Calculated properties

At the DD-PBE0 on HSE06 geometries level, the O–Zr complex (Oᵢ–Zr_In) in bixbyite In₂O₃ (charge 0, spin 1/2, on the In site with 6 O at a mean 2.19 Å, about C1 symmetry, nucleus: In with 6 O at 2.10 to 2.23 Å, 2.1 Å from the atom with the most spin) (remark: this charge is never the stable one; the isotropic part lacks core polarization) shows an isotropic ¹¹⁵In hyperfine coupling a of -64.9 MHz and an axial ¹¹⁵In hyperfine coupling b (A∥ = a + 2b) of -1.72 MHz.
At the DD-PBE0 on HSE06 geometries level, Re incorporated on the Ga sublattice (Re_Ga) in InGaZnO₄ (P2/m, no. 10) (Ga and Zn ordered in rows, charge +2, spin 1, about Cs symmetry, nucleus: In with 6 O at 2.13 to 2.25 Å, 3.69 Å from the atom with the most spin, mean of 2 alike) (remark: the isotropic part lacks core polarization) shows an isotropic ¹¹⁵In hyperfine coupling a of 28.8 MHz and an axial ¹¹⁵In hyperfine coupling b (A∥ = a + 2b) of 2.07 MHz.
According to HSE, the H–N complex (Hᵢ–N_P) in InP (charge 0, spin 1/2, about C3v symmetry, nucleus: In with 4 P at 2.55 to 2.56 Å, 4.07 Å from the atom with the most spin, mean of 3 alike) (remark: the isotropic part lacks core polarization) has an isotropic ¹¹⁵In hyperfine coupling a of 160 MHz and an axial ¹¹⁵In hyperfine coupling b (A∥ = a + 2b) of 6.87 MHz.